First-principles data

Pt₂AuB (space group R3m, #160) by DFT-r2SCAN => Pt 5d projected DOS at the Fermi level (states/eV per Pt atom) 0.22, Au 5d projected DOS at the Fermi level (states/eV per Au atom) 0.10, B 2p projected DOS at the Fermi level (states/eV per B atom) 0.24